Simulation summary

- ferroelectric Pca2_1 HfO2(111) film sandwiched between Ru(0001) electrodes under short-circuit conditions, 6 cation planes thick, hcp Ru strained to fit the film, abrupt single-domain model, polarization counted from cubic fluorite, with 1/2 O removed and 1/2 N added for each outermost cation at its top interface, polarized away from the top interface, at the interface that the polarization points away from: r2SCAN+rVV10 (remark: not checked against measurements) area-normalised count of contacts from film nitrogen to electrode ruthenium 13.4 per nm², shortest distance from a film nitrogen atom to an electrode ruthenium atom 2.03 Å, average N(film)–Ru(electrode) bond length 2.08 Å, area-normalised count of contacts from film oxygen to electrode ruthenium 4.5 per nm², shortest distance from a film oxygen atom to an electrode ruthenium atom 2.19 Å, average O(film)–Ru(electrode) bond length 2.26 Å